Calculated properties

Task: estimate the r²SCAN-D4/SMD//B3LYP-D4 result for the aqueous cleavage of the Si-Ge bond of SiH-Ge at a corner of a ten-atom cage cut from silicon and capped with H, as on a (111) face, with Si elsewhere (a cluster model of SiGe) by HF2⁻ (associative attack at 1 molar etchant, with 3 more water molecules included explicitly) (remark: this method missed its lab check; the change with temperature is unreliable; rough, as its top isn't a saddle; ωB97M-V's barriers for Ge and SiGe are far above those from measured etch rates).
Answer: log10 of the Eyring rate per bond in s⁻¹ (80 °C, 1 mol/L of etchant) -2.6

Task: estimate the ωB97M-V/C-PCM//B3LYP-D4 result for aqueous Ga-P scission with HF as the etching species (Ga(OH)2(H2O)-PH2 cluster for GaP) (direct mechanism with no adduct intermediate, 3 additional explicit waters, etchant concentration 1 mol/L) (remark: this method missed its lab check; the change with temperature is unreliable; the metal has fewer neighbors than in many solids, so may react far more easily than its film; the metal may hold too few waters; ωB97M-V's barriers on metals are below measured ones).
Answer: log10 of the Eyring rate per bond in s⁻¹ (80 °C, 1 mol/L of etchant) 0.3

Task: estimate the LC-ωPBE-D3(BJ)/SMD//B3LYP-D4 result for the aqueous cleavage of the Y-O bond of Y(OH)F(H2O)-OY(OH)2(H2O) (a cluster model of Y2O3) by HF with H3O⁺ (3 further explicit waters, etchant at 1 mol/L, its parts already together, a path on which the metal first binds the new group) (remark: this method missed its lab check; the change with temperature is unreliable; the metal has fewer neighbors than in many solids, so may react far more easily than its film; the metal may hold too few waters; ωB97M-V's barriers on metals are below measured ones; forms with a further bridge, which can be much lower, were left out).
Answer: log10 of the Eyring rate per bond in s⁻¹ (80 °C, 1 mol/L of preassociated etchant) 6.6

Task: estimate the ωB97M-V/C-PCM//B3LYP-D4 result for the H3PO4-assisted Si-N hydrolysis step in aqueous etching of SiCN (modeled by the Si(OH)3-N(CH3)SiH3 cluster) (associative attack at 1 molar etchant, with 3 more water molecules included explicitly) (remark: this method missed its lab check; the change with temperature is unreliable; another of the molecules may react from a side branch more easily; ωB97M-V's Si-N barriers are far below those from measured etch rates).
Answer: log10 of the Eyring rate per bond in s⁻¹ (80 °C, 1 mol/L of etchant) 6.2 and log10 of the Eyring rate per bond in s⁻¹ (160 °C, 1 mol/L of etchant) 5.5

Task: estimate the ωB97M-V/SMD//B3LYP-D4 result for the aqueous cleavage of the Hf-O bond of Hf(OH)3-OTi(OH)3 (a cluster model of doped or mixed HfO2) by F⁻ (3 further explicit waters, etchant at 1 mol/L, a path on which the metal first binds the new group) (remark: this method missed its lab check; the metal has fewer neighbors than in many solids, so may react far more easily than its film; the metal may hold too few waters; ωB97M-V's barriers on metals are below measured ones; forms with a further bridge, which can be much lower, were left out).
Answer: log10 of the Eyring rate per bond in s⁻¹ (25 °C, 1 mol/L of etchant) 2.2

Q: What does LC-ωPBE-D3(BJ)/SMD//B3LYP-D4 give for hydrolytic scission of the Si–C bond of Si(OSiH3)(OH)2–CH3, a molecular model of low-k organosilicate glass, promoted by ethylenediamine (EDA) in water (associative attack at 1 molar etchant, with 3 more water molecules included explicitly) (remark: this method missed its lab check; the change with temperature is unreliable)?
A: The log10 of the Eyring rate per bond in s⁻¹ (80 °C, 1 mol/L of etchant) is -11.6.

Q: What does r²SCAN-D4/SMD//B3LYP-D4 give for the oxidation of the Si–Si bond in the silicon cluster model SiF3–Si(OH)3 by aqueous peracetic acid (stepwise oxidative pathway, 1 M etchant, 3 added explicit waters) (remark: this method missed its lab check; the change with temperature is unreliable)?
A: The log10 of the Eyring rate per bond in s⁻¹ (80 °C, 1 mol/L of etchant) is 9.1.

Task: estimate the LC-ωPBE-D3(BJ)/SMD//B3LYP-D4 result for the aqueous Zr(OH)F2-OZr(OH)3 + H2O2 reaction (Zr–O cleaved, etchant O–O bond preserved, ZrO2 cluster model) (3 additional explicit waters, etchant concentration 1 mol/L, via initial coordination of the entering group to the metal) (remark: this method missed its lab check; the change with temperature is unreliable; the metal has fewer neighbors than in many solids, so may react far more easily than its film; the metal may hold too few waters; ωB97M-V's barriers on metals are below measured ones; forms with a further bridge, which can be much lower, were left out).
Answer: log10 of the Eyring rate per bond in s⁻¹ (80 °C, 1 mol/L of etchant) 3.0

Q: What does ωB97M-V/C-PCM//B3LYP-D4 give for the breaking of the Si-O bond of Si(NH2)2(OH)-OSiH3 by HF together with H3PO4 in water (silicon oxynitride cluster model) (associative route in 1 M pre-associated etchant with 3 extra explicit solvent waters) (remark: this method missed its lab check; the change with temperature is unreliable; probably overstates the barrier, as another protonated group would leave first)?
A: The log10 of the Eyring rate per bond in s⁻¹ (80 °C, 1 mol/L of preassociated etchant) is 2.5 and the log10 of the Eyring rate per bond in s⁻¹ (160 °C, 1 mol/L of preassociated etchant) is 4.3.

Task: estimate the r²SCAN-D4/SMD//B3LYP-D4 result for aqueous Si-N bond rupture in the Si(OSiH3)2(NH2)-NHSiH3 cluster model of Si oxynitride with H3PO4 and H3O⁺ as co-reactants (associative route in 1 M pre-associated etchant with 3 extra explicit solvent waters) (remark: this method missed its lab check; the change with temperature is unreliable; probably overstates the barrier, as another protonated group would leave first; ωB97M-V's Si-N barriers are far below those from measured etch rates).
Answer: log10 of the Eyring rate per bond in s⁻¹ (80 °C, 1 mol/L of preassociated etchant) 9.8 and log10 of the Eyring rate per bond in s⁻¹ (160 °C, 1 mol/L of preassociated etchant) 9.3

Q: What does r²SCAN-D4/SMD//B3LYP-D4 give for the aqueous cleavage of the Ga-O bond of GaCl2(H2O)-OGa(OH)2(H2O) (a cluster model of Ga2O3) by HCl (3 further explicit waters, etchant at 1 mol/L, its parts already together, a path on which the metal first binds the new group) (remark: this method missed its lab check; the change with temperature is unreliable; the metal has fewer neighbors than in many solids, so may react far more easily than its film; the metal may hold too few waters; ωB97M-V's barriers on metals are below measured ones; forms with a further bridge, which can be much lower, were left out)?
A: The log10 of the Eyring rate per bond in s⁻¹ (80 °C, 1 mol/L of preassociated etchant) is 7.5.

Task: estimate the PBE0-D3(BJ)/SMD//B3LYP-D4 result for SiH2(GeH3)-H + H2O2 + HCl in water, oxidation at the Si-H bond (cluster model of SiGe) (3 additional explicit water molecules, 1 M preassociated etchant, single-step oxidation) (remark: this method missed its lab check; the change with temperature is unreliable).
Answer: log10 of the Eyring rate per bond in s⁻¹ (80 °C, 1 mol/L of preassociated etchant) -5.9

Task: estimate the ωB97M-V/C-PCM//B3LYP-D4 result for aqueous Ge-O scission with H3PO4 as the etching species (Ge(OH)3-OSiH3 cluster for SiGe oxide) (associative attack at 1 molar etchant, with 6 more water molecules included explicitly) (remark: this method missed its lab check; the change with temperature is unreliable).
Answer: log10 of the Eyring rate per bond in s⁻¹ (80 °C, 1 mol/L of etchant) 1.6 and log10 of the Eyring rate per bond in s⁻¹ (160 °C, 1 mol/L of etchant) 1.5

Q: What does PBE0-D3(BJ)/SMD//B3LYP-D4 give for the aqueous cleavage of the Si-Si bond of Si(OH)3-Si(SiH3)2GeH3 (a cluster model of SiGe) by F⁻ (3 further explicit waters, etchant at 1 mol/L, associative path) (remark: this method missed its lab check; the change with temperature is unreliable)?
A: The log10 of the Eyring rate per bond in s⁻¹ (80 °C, 1 mol/L of etchant) is 4.5.

Q: What does PBE0-D3(BJ)/SMD//B3LYP-D4 give for aqueous-phase Ga–O bond scission via O-attack of NH2OH on the Ga2O3 model cluster Ga(OH)2(H2O)-OGa(OH)2(H2O) (3 additional explicit waters, etchant concentration 1 mol/L, via initial coordination of the entering group to the metal) (remark: this method missed its lab check; the change with temperature is unreliable; the metal has fewer neighbors than in many solids, so may react far more easily than its film; the metal may hold too few waters; ωB97M-V's barriers on metals are below measured ones; forms with a further bridge, which can be much lower, were left out)?
A: The log10 of the Eyring rate per bond in s⁻¹ (80 °C, 1 mol/L of etchant) is 8.4.

Q: What does r²SCAN-D4/SMD//B3LYP-D4 give for the aqueous cleavage of the Si-O bond of Si(OH)3-OH by OH⁻ with N(CH3)4⁺ (associative route in 1 M pre-associated etchant with 3 extra explicit solvent waters) (remark: this method missed its lab check; the change with temperature is unreliable)?
A: The log10 of the Eyring rate per bond in s⁻¹ (80 °C, 1 mol/L of preassociated etchant) is 5.2.

Task: estimate the ωB97M-V/C-PCM//B3LYP-D4 result for aqueous Al-Sb scission with OH⁻ as the etching species (AlCl2(H2O)-SbH2 cluster for AlSb) (hydrolysis in 1 M etchant with 3 extra explicit solvent waters) (remark: this method missed its lab check; the change with temperature is unreliable; the metal has fewer neighbors than in many solids, so may react far more easily than its film; the metal may hold too few waters; ωB97M-V's barriers on metals are below measured ones).
Answer: log10 of the Eyring rate per bond in s⁻¹ (80 °C, 1 mol/L of etchant) 11.5

Task: estimate the LC-ωPBE-D3(BJ)/SMD//B3LYP-D4 result for HO2⁻ oxidation of the Si-Si bond in SiH3-SiH3, a cluster model of silicon, in water (without extra explicit H₂O, c(etchant) = 1 mol/L, stepwise oxidation route) (remark: this method missed its lab check; the change with temperature is unreliable; with so few waters the barrier may be far off).
Answer: log10 of the Eyring rate per bond in s⁻¹ (80 °C, 1 mol/L of etchant) 6.2

Task: estimate the r²SCAN-D4/SMD//B3LYP-D4 result for the aqueous GeH2(SiH3)-SiH3 + F⁻ reaction (Ge–Si cleavage, SiGe cluster model) (direct mechanism with no adduct intermediate, 2 additional explicit waters, etchant concentration 1 mol/L) (remark: this method missed its lab check; the change with temperature is unreliable; ωB97M-V's barriers for Ge and SiGe are far above those from measured etch rates).
Answer: log10 of the Eyring rate per bond in s⁻¹ (80 °C, 1 mol/L of etchant) -11.9

Task: estimate the ωB97M-V/C-PCM//B3LYP-D4 result for Si–O bond cleavage in Si(OH)3-OGa(OH)2(H2O) (gallium silicate cluster model) by H3PO4 in aqueous solution (associative attack at 1 molar etchant, with 3 more water molecules included explicitly) (remark: this method missed its lab check; the change with temperature is unreliable; the metal has fewer neighbors than in many solids, so may react far more easily than its film; the metal may hold too few waters; forms with a further bridge, which can be much lower, were left out).
Answer: log10 of the Eyring rate per bond in s⁻¹ (80 °C, 1 mol/L of etchant) 2.5 and log10 of the Eyring rate per bond in s⁻¹ (160 °C, 1 mol/L of etchant) 3.3

Q: What does PBE0-D3(BJ)/SMD//B3LYP-D4 give for H3O⁺-mediated hydrolytic cleavage of the Si–Si bond in the silicon model cluster Si(SiH3)3-SiH3 in aqueous acid (reactants plus 3 explicit H2O, etchant conc. 1 M, dissociative mechanism) (remark: this method missed its lab check; the change with temperature is unreliable; probably too high, as the hydronium must stay beside the bond)?
A: The log10 of the Eyring rate per bond in s⁻¹ (80 °C, 1 mol/L of etchant) is -19.3 and the log10 of the Eyring rate per bond in s⁻¹ (160 °C, 1 mol/L of etchant) is -14.9.

Q: What does r²SCAN-D4/SMD//B3LYP-D4 give for the aqueous cleavage of the Si-H bond of Si-H on the dimer of a nine-atom cage cut from Si(100) and capped with H (a cluster model of silicon) by F⁻ with NH4⁺ (associative route in 1 M pre-associated etchant with 3 extra explicit solvent waters) (remark: this method missed its lab check; the change with temperature is unreliable)?
A: The log10 of the Eyring rate per bond in s⁻¹ (80 °C, 1 mol/L of preassociated etchant) is -5.0.

Q: What does LC-ωPBE-D3(BJ)/SMD//B3LYP-D4 give for the aqueous cleavage of the Si-N bond of Si(SiH3)3-NHSiH3 (a cluster model of silicon-rich nitride) by acid hydrolysis with H3O⁺ (associative attack at 1 molar etchant, with 3 more water molecules included explicitly) (remark: this method missed its lab check; the change with temperature is unreliable; rough, as its top isn't a saddle; ωB97M-V's Si-N barriers are far below those from measured etch rates)?
A: The log10 of the Eyring rate per bond in s⁻¹ (80 °C, 1 mol/L of etchant) is 5.9 and the log10 of the Eyring rate per bond in s⁻¹ (160 °C, 1 mol/L of etchant) is 5.7.

Task: estimate the LC-ωPBE-D3(BJ)/SMD//B3LYP-D4 result for the aqueous cleavage of the Si-O bond of Si(OH)3-OB(OH)3⁻ (a cluster model of borosilicate glass) by water (helped by NH3) (associative attack at 1 molar etchant, with 3 more water molecules included explicitly) (remark: this method missed its lab check; the change with temperature is unreliable).
Answer: log10 of the Eyring rate per bond in s⁻¹ (80 °C, 1 mol/L of etchant) 1.5

Q: What does r²SCAN-D4/SMD//B3LYP-D4 give for the cluster-model (Si10, H-capped, (100)-like) edge Si(OH)2-Si bond under oxidation by H2O2 with NH3 in aqueous solution (+3 explicit H2O, [preassociated etchant] = 1 M, stepwise oxidation) (remark: this method missed its lab check; the change with temperature is unreliable)?
A: The log10 of the Eyring rate per bond in s⁻¹ (80 °C, 1 mol/L of preassociated etchant) is 5.6.

Q: What does PBE0-D3(BJ)/SMD//B3LYP-D4 give for the aqueous oxidation of the Ge-S bond of GeH2(OH)-SGeH3 (a cluster model of GeS2) by H2O2 (3 further explicit waters, etchant at 1 mol/L, multistep oxidation) (remark: this method missed its lab check; the change with temperature is unreliable; B3LYP-D4 and ωB97M-V disagree, so the saddle may be misplaced)?
A: The log10 of the Eyring rate per bond in s⁻¹ (80 °C, 1 mol/L of etchant) is -7.8.

Task: estimate the PBE0-D3(BJ)/SMD//B3LYP-D4 result for the aqueous oxidation of the Si-H bond of Si-H on the dimer of a nine-atom cage cut from Si(100) and capped with H (a cluster model of silicon) by peracetic acid (3 further explicit waters, etchant at 1 mol/L, one-step oxidation) (remark: this method missed its lab check; another saddle is lower in this method).
Answer: log10 of the Eyring rate per bond in s⁻¹ (25 °C, 1 mol/L of etchant) -7.6

Task: estimate the DLPNO-CCSD(T)/CBS//B3LYP-D4 plus ωB97M-V/SMD solvation result for Ge–Ge bond oxidation in GeH2(GeH3)-GeH3 (a germanium cluster model) by H2O2 in aqueous solution (oxidation by a one-step mechanism, 1 mol dm⁻³ etchant, 3 explicit water molecules added) (remark: this method missed its lab check; the change with temperature is unreliable; another saddle is lower in this method; ωB97M-V's barriers for Ge and SiGe are far above those from measured etch rates).
Answer: log10 of the Eyring rate per bond in s⁻¹ (80 °C, 1 mol/L of etchant) -16.4

Q: What does PBE0-D3(BJ)/SMD//B3LYP-D4 give for the Si–N bond-breaking reaction of SiH(OH)2-NHSiH3 (a cluster representing silicon nitride) with HF and HCl in water (associative route in 1 M pre-associated etchant with 3 extra explicit solvent waters) (remark: this method missed its lab check; the change with temperature is unreliable; ωB97M-V's Si-N barriers are far below those from measured etch rates)?
A: The log10 of the Eyring rate per bond in s⁻¹ (80 °C, 1 mol/L of preassociated etchant) is 7.4.

Q: What does LC-ωPBE-D3(BJ)/SMD//B3LYP-D4 give for Si-O bond hydrolysis in SiF3-OPO(OH)2 (cluster model of phosphosilicate glass) in water with H3PO4 assistance (associative attack at 1 molar etchant, with 3 more water molecules included explicitly) (remark: this method missed its lab check; the change with temperature is unreliable)?
A: The log10 of the Eyring rate per bond in s⁻¹ (80 °C, 1 mol/L of etchant) is 5.7 and the log10 of the Eyring rate per bond in s⁻¹ (160 °C, 1 mol/L of etchant) is 6.9.

Task: estimate the DLPNO-CCSD(T)/CBS//B3LYP-D4 plus ωB97M-V/SMD solvation result for Si-Si scission by HF2⁻(aq) (Si model cluster: Si(SiH3)(OH)2-SiH3) (no further explicit waters, etchant at 1 mol/L, associative path) (remark: this method missed its lab check; the change with temperature is unreliable; with so few waters the barrier may be far off).
Answer: log10 of the Eyring rate per bond in s⁻¹ (80 °C, 1 mol/L of etchant) 7.3

Task: estimate the LC-ωPBE-D3(BJ)/SMD//B3LYP-D4 result for aqueous HF2⁻ attack on the Si-H bond in SiH(CH3)2-H as a cluster model of hydrogen-rich SiC or SiCO (direct mechanism with no adduct intermediate, 3 additional explicit waters, etchant concentration 1 mol/L) (remark: this method missed its lab check; the change with temperature is unreliable).
Answer: log10 of the Eyring rate per bond in s⁻¹ (80 °C, 1 mol/L of etchant) -1.1